First-principles data

We ran optB88-vdW//rev-vdW-DF2 on the reaction of adsorbed acac with adsorbed O to give adsorbed CH3C(O)CC(CH3)O and OH on Ir(111) (acac: acetylacetonate) (remark: the same calculation in rev-vdW-DF2 missed its lab check) and found that its transition-state energy relative to the separately adsorbed reactants is 0.83 eV.